Computed values

1. O vacancy near the interface of HfO2 on SiO2 on Si(110), 0.5 Å into the amorphous SiO2 from interface 1, the upper (110) face of Si against SiO2, total charge +1, reaction: among the atoms of Si-H-Si, a step that breaks Si-H and forms Si-Si and O-H: r2SCAN + harmonic transition-state theory (remark: one path at one site in one model; a more direct path may be much lower; more than one step, with one saddle converged; only H's modes are counted; no tunnelling; not checked against measurements) KIE (kH/kD) of the forward reaction at 125 °C 2.1, KIE (kH/kD) of the forward reaction at 400 °C 1.7
2. amorphous phase of In-Ga-Zn-O with 5:1:3 cation stoichiometry, Ga atom (bonded to 4 O at 1.82 to 1.88 Å), defect-free, melt-quenched sample 5: r2SCAN with semicore states (remark: such values missed their lab check; a learned potential made the glass) ⁷¹Ga QCC (C_Q) -10.1 MHz
3. SiH3N(CH3)2 adsorbed on Ni/Si-terminated NiSi(111) precovered with 1.3 iPr-amd per nm², 1.54 nm² cell, iPr-amd: N,N'-diisopropylacetamidinate: r2SCAN+rVV10//rev-vdW-DF2 (remark: the same calculation in rev-vdW-DF2 missed its lab check on clean surfaces; an adsorbed state may be short-lived; it may split as it lands; the clean surface's cell may differ in width) change in adsorbate binding energy from the clean surface (positive = weakened, negative = strengthened) 0.56 eV
4. GaN (P6_3mc), lattice Ga atom given an initial recoil energy, wurtzite phase, PKA bonded to 4 N, 192 atoms, T = 0 K, launched ~3° off [000-1] and 69° off the vector to a bonded neighbor, aimed to miss the N atom 3.2 Å ahead by 0.2 Å: r2SCAN molecular dynamics (remark: not checked against measurements) stored energy E_stored of the relaxed displacement damage from a primary knock-on atom of 51.4 eV 6.51 eV
5. oxygen vacancy near the interface of (0001)-oriented GaN with HfO2, 3.0 Å into amorphous HfO2 from interface 1 (Ga face, (0001), of GaN), site bonded to 3 Hf: TASK (remark: one site in one model; one charge is only metastable; the glass itself may hold the carrier; includes a wider rearrangement of the stack; the defect moves or rebonds away from this site; a lower structure may be missing; the same calculation in HSE06 missed its lab check) (+2/+1) charge transition level above the VBM of GaN 3.71 eV
6. Rh(CH3)(PF3)2* fragmentation step giving Rh(PF3)2* + CH3* on an Rh(100) slab: RPBE//rev-vdW-DF2 (remark: a bond is so stretched that an adsorbate may be little more than its pieces; the barrier may be far too high, as the path may not begin at the reactant's lowest pose) forward barrier Ea,fwd, referenced to the adsorbed reactant 0.32 eV
7. outward C diffusion at the (0001) facet of ferromagnetic Co, 2.1 C/nm², most stable site at 2.15–4.3 Å depth → most stable site at depth ≤ 2.15 Å: r2SCAN+rVV10 on rescaled rev-vdW-DF2 geometries (remark: the same calculation in rev-vdW-DF2 missed its lab check; a lower route may have been missed) Ea (overall, without ZPE) 2.05 eV
8. initial complex of GaH(CH3)2 with AlH3 on the gas-phase ligand-exchange pathway to GaH2(CH3) + AlH2(CH3), total electron spin 0: PBE0-D3(BJ)//ωB97X-D3(BJ) (remark: not checked against measurements) 298 K enthalpy referenced to the isolated reactants -134.1 kJ/mol